When the gas-phase reaction Pt(CO)3(SMe2) → Pt(CO)2(SMe2) + CO is calculated with r2SCAN-D4//PBE0-D3(BJ) (remark: not checked against measurements), the bond dissociation enthalpy at 298 K is 80.5 kJ/mol. When the band of the O-H stretch of weakly hydrogen-bonded OH bonded to Ge (2 modes per cell) at the reacting site after the step O-H* + SiMe3(NMe2) → O-SiMe3* + HNMe2 on Ge(100)-2×1 saturated with one OH and one H per dimer (OH groups aligned on one side of the row) (supercell cross-section 1.3 nm²) is calculated with r2SCAN+rVV10 (remark: the product may have lower forms; rough for a hydrogen-bonded group), the anharmonic wavenumber (Morse estimate) is 3472 cm-1. We ran DD-r2SCAN on As on Si's site next to Se on Si's site in diamond cubic Si (Fd-3m) (net spin 0 μB at charge +1 and 1 μB at charge 0) (remark: such values missed their lab check) and found that its vertical emission energy if radiative (electron capture at charge +1) is 0.18 eV, its vertical photoionization energy (electron release from charge 0) is 0.25 eV, its vertical emission energy if radiative (hole capture at charge 0) is 0.90 eV and its vertical photoionization energy (hole release from charge +1) is 0.97 eV. We ran HSE06 on O-site Se in quartz (silicon dioxide) (P3$_{2}$21) (charge +1, spin 1/2, about C1 symmetry, nucleus: O with 2 Si at 1.62 Å, 3.12 Å from the atom with the most spin) and found that its isotropic ¹⁷O hyperfine coupling a is -12.6 MHz, its axial ¹⁷O hyperfine coupling b (A∥ = a + 2b) is -3.82 MHz, its quadrupole coupling eQVzz/h of ¹⁷O is -5.37 MHz, its field-gradient asymmetry η is 0.31, its net spin on the atom (in its Voronoi cell) is 0.028 electrons and its net s spin on the atom (in its PAW sphere) is 0.002 electrons. When a pair of neutral Sr and Te atoms in vacuum (lowest electronic state found, unrestricted calculation) is calculated with scalar-relativistic MP2 (remark: unlike r2SCAN's), the net number of unpaired spins (0.4 Å apart) is 0.00, the net number of unpaired spins (0.45 Å apart) is 2 and the net number of unpaired spins (1.4 Å apart) is 0.00. When a free-standing (111) slab of polar orthorhombic (Pca21) HfO$_{2}$ with 2 cation layers (polar axis ∥ c, H$_{2}$O adsorbed on both sides (4 per side per 45 Å² cell), the positive side losing 1 H⁺ per cell to the negative side) is calculated with PBEsol on r2SCAN+rVV10 geometries (remark: not checked against measurements), the surface energy (mean of both faces, relative to the crystal and free H2O at 0 K) is -0.4 J/m2, the energy relative to the bulk monoclinic (P21/c) phase and free H2O at 0 K is -214.8 meV per cation, the energy of the crystal that it was cut from relative to the bulk monoclinic (P21/c) phase is 60.0 meV per cation and the energy change from the bare film (per cell, taking up H2O, negative if favorable) is -9.396 eV. We ran PBE0-D3(BJ) on the gas-phase reaction Cu(OEt) → CuH + MeCHO and found that its magnitude of the transition state's imaginary frequency is 844 cm-1, its C-H distance in the transition state (breaking bond) is 1.530 Å, its Cu-O distance in the transition state (breaking bond) is 1.951 Å and its Cu-H distance in the transition state (forming bond) is 1.594 Å. We ran HSE06 ΔSCF on r2SCAN+rVV10 geometries on a C atom (bonded to 3 H and N; one of 3 alike) of gaseous trimethylamine (NMe3) (gas phase, single molecule) and found that its core-level C 1s binding energy (from the vacuum level, calibrated to one measured line) is 291.29 eV and its core-level C 1s binding-energy shift (relative to C bonded to 4 H in gaseous CH4) is 0.45 eV. We ran PBEsol on 6-atom titanium cluster on the (0001) surface of ruthenium (lowest total energy among the structures sampled, no cluster-surface reaction) (remark: the same calculation in r2SCAN+rVV10 missed its lab check; a larger cell may hold a lower, longer shape) and found that its binding energy per atom against isolated adatoms (positive if bound) is -0.20 eV, its energy to detach one atom as an isolated adatom is -0.41 eV, its energy per atom relative to the bulk metal is -0.72 eV, its binding energy per atom against free atoms (positive if bound) is 6.54 eV, its energy to split into adsorbed clusters of 4 and 2 atoms is -0.60 eV and its energy to split into adsorbed clusters of 3 and 3 atoms is -0.87 eV. We ran r2SCAN-D4//ωB97X-D3(BJ) on the gas-phase electron-impact dissociative ionization e + GeH$_{3}$Cl → GeH$_{3}$⁺ + Cl + 2e (remark: not checked against measurements) and found that its thermochemical threshold energy at 0 K is 12.20 eV. When SrPb$_{3}$ (Pm$\bar{3}$m) (crystal structure from r2SCAN) is calculated with PBEsol + Boltzmann transport with a constant mean free path (remark: the same calculation in r2SCAN missed its lab check; the lattice has imaginary phonons at 295 K in one or more functionals), the apparent carrier density from the size of the mean Hall coefficient at 295 K is 0.258 ×10²² cm⁻³ and the Hall mobility at 295 K per nm of mean free path is 10.1 cm²/(V s). We ran RPBE//r2SCAN+rVV10 on the etch step *ReF5 + *F → ReF6(g) (the Re is an adatom, and takes F from the terrace) on Re(0001) with 8.6 F per nm² on its terrace (1.05 nm² cell) (remark: not checked against measurements) and found that its reaction energy (to the adsorbed products, before desorption) is 1.36 eV and its reaction energy (to the adsorbed product in its lowest form found) is 1.47 eV. We ran optB88-vdW//rev-vdW-DF2 on the reaction Al(Cp)* → Al* + (Cp)* on Al-terminated Al3Ti(110) (remark: this method puts whole depositions too far uphill) and found that its reaction energy (each species adsorbed separately) is 0.38 eV. We ran ωB97M-V//ωB97X-D3(BJ) on the gas-phase dissociation GeClBr2⁺ → GeBr2⁺ + Cl (remark: not checked against measurements) and found that its dissociation energy at 0 K is 3.40 eV. We ran r2SCAN on polar orthorhombic (Pca21) ZrO$_{2}$ with Gd on 6.25% of the cation sites and compensating vacancies on 1.56% of the O sites ((111) film, in-plane biaxial strain 0%, a single quasi-random Zr$_{30}$Gd$_{2}$O$_{63}$ configuration) (remark: not checked against measurements) and found that its mean static permittivity (at fixed strain) is 27.3, its static permittivity normal to the film (at fixed strain) is 26.5, its mean optical permittivity is 4.95, its static permittivity along the long axis a (at fixed strain) is 21.8, its static permittivity along b (at fixed strain) is 28.1 and its static permittivity along the polar axis c (at fixed strain) is 31.9. We ran transition-state theory on rev-vdW-DF2//r2SCAN+rVV10 on the reaction MoO2Cl2 → MoO2Cl* + Cl* at a full inhibitor layer of butyltrihydroxysilane (bound by Si(nBu)(OH)3 → SiC4H11O3* + ½ H2; 5.6 per nm²), less one molecule per cell, on bare TiN(100) (1.78 nm² cell, gas at 10 Pa) (remark: not checked against measurements; from a constrained structure, not a true saddle; with estimated vibrations) and found that its log10 of the rate constant of the reaction from the adsorbed state in s⁻¹ (400 °C) is 5.5.